free-standing ZrO2 slab (parent phase: monoclinic P21/c, orientation: (100), cation layers: 3), bare by r2SCAN+rVV10 (remark: not checked against measurements) => longitudinal surface stress along the 5.23 Å edge of the surface cell (negative if compressive) 1.90 N/m, surface stress component perpendicular to the 5.23 Å axis (positive in tension) -1.38 N/m, absolute shear surface stress along the 5.23 Å lattice vector 0.00 N/m